Calculated properties

DFT (r2SCAN) run on BaAuIn2Ga (Imm2) finished: elastic constant (C44) = 24.5 GPa, elastic constant (C55) = 30.3 GPa, elastic constant (C66) = 22.4 GPa
r2SCAN+rVV10 run on Sc3CF3 (R-3, No. 148) finished: elastic constant (C15) = 0.2 GPa
DFT (r2SCAN) run on LaSi5 (C2/m) finished: elastic constant (C46) = -9.5 GPa
r2SCAN+rVV10 run on Sc3Sb2Te (Immm, No. 71) finished: elastic constant (C44) = 31.2 GPa, elastic constant (C55) = 71.5 GPa, elastic constant (C66) = 31.1 GPa
r2SCAN+rVV10 run on boron disulfide (BS2) (P2_1/c, No. 14) finished: elastic constant (C46) = 1.0 GPa
DFT (r2SCAN) run on Ba8Ni6N7 (C2/c, No. 15) finished: elastic constant (C11) = 83.9 GPa, elastic constant (C12) = 42.5 GPa, elastic constant (C13) = 41.2 GPa, elastic constant (C22) = 87.3 GPa, elastic constant (C23) = 44.6 GPa, elastic constant (C33) = 123 GPa
r2SCAN+rVV10 run on RuC4O4F6 (P-1, No. 2) finished: elastic constant (C11) = 47.6 GPa, elastic constant (C12) = 7.7 GPa, elastic constant (C13) = 10.1 GPa, elastic constant (C22) = 28.8 GPa, elastic constant (C23) = 9.1 GPa, elastic constant (C33) = 17.6 GPa
DFT (r2SCAN) run on Zr2ON2 (P1, No. 1) finished: elastic constant (C11) = 356 GPa, elastic constant (C12) = 145 GPa, elastic constant (C13) = 143 GPa, elastic constant (C22) = 345 GPa, elastic constant (C23) = 144 GPa, elastic constant (C33) = 342 GPa
r2SCAN+rVV10 run on Ba4AgGa (P4/mmm, No. 123) finished: elastic constant (C11) = 33.7 GPa, elastic constant (C12) = 12.6 GPa, elastic constant (C13) = 8.5 GPa, elastic constant (C33) = 25.6 GPa, elastic constant (C44) = 7.8 GPa, elastic constant (C66) = 12.8 GPa
r2SCAN+rVV10 run on C22H24O4S2 (P-1, No. 2) finished: elastic constant (C45) = 0.5 GPa, elastic constant (C46) = -0.6 GPa, elastic constant (C56) = 0.1 GPa
DFT (r2SCAN) run on Lu4Ir7Ge6 (Im-3m, No. 229) finished: elastic constant (C11) = 320 GPa, elastic constant (C12) = 115 GPa, elastic constant (C44) = 114 GPa
r2SCAN+U+rVV10 run on Co5CrO12 (P-1, No. 2) finished: elastic constant (C24) = 0.2 GPa, elastic constant (C25) = 5.7 GPa, elastic constant (C26) = -9.6 GPa, elastic constant (C34) = 0.0 GPa, elastic constant (C35) = 0.0 GPa, elastic constant (C36) = -1.6 GPa
r2SCAN+rVV10 run on Ba2LaAlTe5 (Cmc21) finished: elastic constant (C44) = 10.9 GPa, elastic constant (C55) = 29.8 GPa, elastic constant (C66) = 18.3 GPa
DFT (r2SCAN) run on HfSn(BO3)2 (R-3, No. 148) finished: elastic constant (C11) = 253 GPa, elastic constant (C12) = 86.3 GPa, elastic constant (C13) = 84.7 GPa, elastic constant (C33) = 115 GPa, elastic constant (C44) = 34.1 GPa, elastic constant (C14) = 14.1 GPa
DFT (r2SCAN) run on Ba5(BO3)3Cl (C2221) finished: elastic constant (C11) = 130 GPa, elastic constant (C12) = 44.5 GPa, elastic constant (C13) = 52.1 GPa, elastic constant (C22) = 94.3 GPa, elastic constant (C23) = 50.7 GPa, elastic constant (C33) = 95.3 GPa
r2SCAN+rVV10 run on BaPdBiSb (Cmcm) finished: elastic constant (C11) = 78.2 GPa, elastic constant (C12) = 46.2 GPa, elastic constant (C13) = 39.9 GPa, elastic constant (C22) = 94.4 GPa, elastic constant (C23) = 53.1 GPa, elastic constant (C33) = 93.8 GPa
DFT (r2SCAN) run on silver metaphosphate (AgPO3) (P2_1/c, No. 14) finished: elastic constant (C46) = -1.3 GPa
DFT (r2SCAN) run on Ti2Co4GaGe (R-3m, No. 166) finished: elastic constant (C11) = 344 GPa, elastic constant (C12) = 131 GPa, elastic constant (C13) = 109 GPa, elastic constant (C33) = 367 GPa, elastic constant (C44) = 87.9 GPa, elastic constant (C14) = -27.7 GPa
DFT (r2SCAN) run on LaNiGa (P2_1/c, No. 14) finished: elastic constant (C44) = 33.8 GPa, elastic constant (C55) = 18.2 GPa, elastic constant (C66) = 29.3 GPa, elastic constant (C15) = -8.0 GPa, elastic constant (C25) = 3.5 GPa, elastic constant (C35) = 12.9 GPa
DFT (r2SCAN) run on Tm2CoIn8 (P4/mmm, No. 123) finished: elastic constant (C11) = 120 GPa, elastic constant (C12) = 40.1 GPa, elastic constant (C13) = 42.0 GPa, elastic constant (C33) = 119 GPa, elastic constant (C44) = 29.7 GPa, elastic constant (C66) = 38.3 GPa
DFT (r2SCAN) run on Zr3In2Al (P4/mmm, No. 123) finished: elastic constant (C11) = 173 GPa, elastic constant (C12) = 64.2 GPa, elastic constant (C13) = 73.5 GPa, elastic constant (C33) = 160 GPa, elastic constant (C44) = 85.8 GPa, elastic constant (C66) = 36.2 GPa
DFT (r2SCAN) run on TiIrGa2 (Cmcm, No. 63) finished: elastic constant (C44) = 48.9 GPa, elastic constant (C55) = 86.8 GPa, elastic constant (C66) = 24.6 GPa
DFT (r2SCAN) run on BaPr2MnS5 (I4/mcm, No. 140) finished: elastic constant (C11) = 102 GPa, elastic constant (C12) = 46.2 GPa, elastic constant (C13) = 38.1 GPa, elastic constant (C33) = 108 GPa, elastic constant (C44) = 30.5 GPa, elastic constant (C66) = 39.4 GPa
r2SCAN+rVV10 run on BaCu2P2Se6 (P-1, No. 2) finished: elastic constant (C44) = 24.9 GPa, elastic constant (C55) = 9.2 GPa, elastic constant (C66) = 6.6 GPa, elastic constant (C14) = 2.0 GPa, elastic constant (C15) = -1.9 GPa, elastic constant (C16) = -1.7 GPa
DFT (r2SCAN) run on YCu4In (F-43m, No. 216) finished: elastic constant (C11) = 178 GPa, elastic constant (C12) = 84.7 GPa, elastic constant (C44) = 66.0 GPa
r2SCAN+rVV10 run on C4H10ClNO (P-1, No. 2) finished: elastic constant (C24) = 1.2 GPa, elastic constant (C25) = -2.2 GPa, elastic constant (C26) = 3.5 GPa, elastic constant (C34) = 1.0 GPa, elastic constant (C35) = -6.1 GPa, elastic constant (C36) = 1.4 GPa
DFT (r2SCAN) run on AgZn14Al (Amm2) finished: elastic constant (C11) = 53.5 GPa, elastic constant (C12) = 68.8 GPa, elastic constant (C13) = 65.2 GPa, elastic constant (C22) = 193 GPa, elastic constant (C23) = 58.8 GPa, elastic constant (C33) = 190 GPa
DFT (r2SCAN) run on LiHoO2 (P21/c) finished: elastic constant (C46) = -0.5 GPa
r2SCAN+U run on Sr5Mn5O13 (P4/m, No. 83) finished: elastic constant (C11) = 218 GPa, elastic constant (C12) = 74.3 GPa, elastic constant (C13) = 86.7 GPa, elastic constant (C33) = 285 GPa, elastic constant (C44) = 96.5 GPa, elastic constant (C66) = 86.7 GPa
DFT (r2SCAN) run on calcium orthotellurate (Ca3TeO6) (R3, No. 146) finished: elastic constant (C11) = 225 GPa, elastic constant (C12) = 98.9 GPa, elastic constant (C13) = 74.4 GPa, elastic constant (C33) = 128 GPa, elastic constant (C44) = 67.7 GPa, elastic constant (C14) = -3.5 GPa
DFT (r2SCAN) run on ZrCo2Zn20 (Fd-3m, No. 227) finished: elastic constant (C11) = 194 GPa, elastic constant (C12) = 76.3 GPa, elastic constant (C44) = 73.1 GPa
r2SCAN+U run on VSb4O12 (P1) finished: elastic constant (C11) = 218 GPa, elastic constant (C12) = 99.9 GPa, elastic constant (C13) = 48.7 GPa, elastic constant (C22) = 255 GPa, elastic constant (C23) = 56.3 GPa, elastic constant (C33) = 252 GPa